First-principles data

Within PET-OMat-S (machine-learned potential), cubic YScAuGa [F-43m] is found to have a formation energy from the elements of -0.70 eV/atom. cubic W5Re12Fe12 [I-43m] was studied in DFT (PBE), where its formation energy from the elements equals 0.11 eV/atom. Within revPBE, orthorhombic AlB5N6 [Amm2] (remark: doubtful: it includes the strain energy of another functional's geometry) is found to have a formation energy from the elements of -1.03 eV/atom. WTi3 [R-3m] was studied in DFT (r2SCAN), where its formation energy from the elements equals 0.06 eV/atom.